According to transition-state theory on RPBE//r²SCAN+rVV10, the ligand transfer F* + SiF2Cl2 → Cl* + SiF3Cl, which hands Cl to a top Si atom (originally bonded to 3 O and 1 F) on α-cristobalite SiO2(101) with 4.9 × 10¹⁴ F atoms per cm² (1.63 nm² slab cell) (remark: r2SCAN+rVV10 missed its lab check on barriers) has a log10 r (r in s⁻¹ per free site) from the gas phase at 1 Torr, 150 °C of -29.2, a log10 r (r in s⁻¹ per free site) from the gas phase at 1 Torr, 250 °C of -23.6 and a log10 r (r in s⁻¹ per free site) from the gas phase at 1 Torr, 350 °C of -19.7.